Computed values

* LuYIr2 in Fm-3m: PBEsol net moment 0.00 μB/atom
* layered perovskite neodymium dititanate: r2SCAN electronic permittivity by r2SCAN 5.08
* SmCuGe in P63/mmc: r2SCAN (remark: 4f moments left out) net moment 0.00 μB/atom
* KTl4 in I4/mmm: r2SCAN, from the optical spectrum plasma energy of the free electrons 3.75 eV
* CaZnPH in P3m1: r2SCAN volume 15.8 Å³/atom
* PtAu3Si in Cm: r2SCAN net moment 0.00 μB/atom
* KLa3Zn4Te2 in R-3m: the learned potential PET-MAD, at its own relaxed structure and not DFT's volume in a learned potential, at its own relaxed structure 29.01 Å³ per atom, formation energy in a learned potential, at its own relaxed structures -0.922 eV per atom, energy above rivals in a learned potential, at its own relaxed structures 48 meV per atom
* CuNbO3 in R3c: r2SCAN electronic permittivity 9.98, lowest optical vibration at Γ 49 cm⁻¹, highest vibration at Γ, with the longitudinal shift 800 cm⁻¹, mean frequency of the polar vibrations 57 cm⁻¹
* Na2InSn in P-6m2: r2SCAN+rVV10, for the best-conducting or the mean polarisation energy of the lowest plasmon for the best-conducting or the mean polarisation 10.64 eV
* CoAs2O6 in P-31m: r2SCAN volume 9.9 Å³/atom
* beryllium difluoride in P63mc: r2SCAN+rVV10 computed band gap 9.12 eV
* LiCdBS3 in Cc: r2SCAN+rVV10 volume 19.8 Å³/atom
* Cs2MnGeCl6 in Amm2: r2SCAN+rVV10 volume 27.8 Å³/atom
* molybdenum dinitride in P63/mmc: r2SCAN volume 9.5 Å³/atom
* HgZn4Te5 in I-4, temperature: 300, bands: hse06, carriers: electrons, doping: 19: strained cells' stresses (r2SCAN+rVV10) longitudinal modulus, as AMSET was given it 80 GPa
* CrSI in F-43m: r2SCAN+rVV10 largest atomic moment 2.83 μB, magnetisation 0.46 T